First-principles data

| formula | space group | case | functional | remark | surface energy [J/m²] |
|---|---|---|---|---|---|
| MoNTi | I4_1md, no. 109 | (110) face, 7.4 Å thick layer | PBE | doubtful: it includes the strain energy of another functional's geometry | 2.68 |